First-principles data

| Crystal | Space group | Theory | Result |
|---|---|---|---|
| Ca2Pd6As | C2/m | DFT (r2SCAN) | rigidity modulus 31.4 GPa; elastic modulus (E) 86.3 GPa; Poisson coefficient 0.37; mass per unit volume 8.13 g/cm3; bulk modulus under hydrostatic loading 113 GPa; universal anisotropy index A^U 0.54 |
| Sc4Rh2AuIn | R-3m | DFT (r2SCAN) | hyperbolic bandwidth 0.00 eV; mean imaginary part of the interband dielectric function from 800 to 2500 nm 22 |
| Sr2Au7Sb | P-4m2 | DFT (r2SCAN) | real part of the dielectric constant at a wavelength of 633 nm -7.6; imaginary part of the relative permittivity at 633 nm 15 |
| C26H28CdN4O8 | P-1 | hybrid DFT (HSE06) | calculated minimum direct energy gap 3.68 eV; calculated Eg (with SOC) 3.68 eV |
| CdGa2TeO6 | C2/c | DFT (r2SCAN) | formation energy from the elements -1.6 eV per atom |
| BaMgIrIn2 | P4/mmm | DFT (r2SCAN) | V/N 28 Å3/atom |
| Ti8C4O3N | R-3m | DFT (r2SCAN) | plasma energy ħω_p 4.67 eV; RMS Fermi velocity 4.78 ×10⁵ m/s; λ × ρ0 11.6 ×10⁻¹⁶ Ω m²; lowest plasma frequency ωp 3.64 eV; ħω_p (max) 5.11 eV; ρλ product along the best axis 9.86 ×10⁻¹⁶ Ω m² |
| NaMgRhF6 | P-31c | DFT (r2SCAN) | basal-plane hole effective mass 37 m₀ |
| RbBiHgCl6 | P-31c | r2SCAN+rVV10 | mean energy of the filled mercury 5d states measured from the valence band edge -5.02 eV; chlorine 3p occupation number per atom 5.5; mean energy of the filled chlorine 3p states measured from the valence band edge -1.48 eV |
| Hg3SiS2F6 | P-3m1 | GW (G0W0@r2SCAN) | calculated bandgap energy 5.2 eV |
| Cs4Na3CeF12 | Im-3m | DFT (r2SCAN) | fluorine 2p occupation number per atom 5.6; normalized first moment of the occupied F 2p projected density of states about EF -1.74 eV |
| C14H26N2O12Zn | P-1 | r2SCAN+rVV10 | Zn quadrupolar coupling constant CQ (absolute value) 11.7 MHz; highest nuclear quadrupole resonance frequency of zinc 3.29 MHz |